Computed values

Within rSCAN, intermetallic AuSn3 [P4/mmm] (remark: doubtful: it includes the strain energy of another functional's geometry) is found to have a formation energy of 0.17 eV atom⁻¹.
Within r²SCANh, Sc2InGaSe6 [R3] (+2% biaxial strain in the (0001) plane) is found to have a computed bandgap of 1.05 eV.